Computed values

- ferroelectric orthorhombic (Pca2_1) Hf0.5Zr0.5O2(001) sandwiched between RuAl(110) electrodes under short-circuit conditions, 8 cation planes thick, ordered alloy, CsCl-type RuAl strained to fit the film, abrupt single-domain model, polarization counted from cubic fluorite, with 1 O removed for each outermost cation at its top interface, polarized away from the top interface: PBEsol on r²SCAN+rVV10 geometries (remark: not checked against measurements) internal electric field along the film normal (positive along the polarization) 1.6 MV/cm
- a shorted capacitor of polar (Pca21) Hf0.5Zr0.5O2 (001) between Mo(110) electrodes, 8 cation planes thick, ordered alloy, bcc Mo strained to fit the film, abrupt single-domain model, polarization counted from cubic fluorite, with 1/2 O removed and 1/2 N added for each outermost cation at its top interface, polarized toward the top interface: LDA on r²SCAN+rVV10 geometries (remark: not checked against measurements) internal electric field along the film normal (positive along the polarization) -0.6 MV/cm
- ferroelectric o-phase (Pca21) Hf0.5Zr0.5O2 (001) layer between two grounded Ti-terminated TiN (111) contacts, 8 cation planes thick, ordered alloy, at +1% biaxial strain, rock-salt TiN strained to fit the film, abrupt single-domain model, polarization counted from cubic fluorite: TASK on r²SCAN+rVV10 geometries (remark: not checked against measurements) internal electric field along the film normal (positive along the polarization) -1.2 MV/cm
- a shorted capacitor of wurtzite Zn0.67Mg0.33O (0001) between Ti(0001) electrodes, 8 cation planes thick, ordered alloy with zigzag chains of the rarer cation, hcp Ti strained to fit the film, single domain: RPBE on r²SCAN+rVV10 geometries (remark: not checked against measurements; an electrode reconstructed; an interface reacted; a band edge is near the Fermi level in r2SCAN+rVV10, so carriers may spill into the film) internal electric field along the film normal (positive along the polarization) 1.3 MV/cm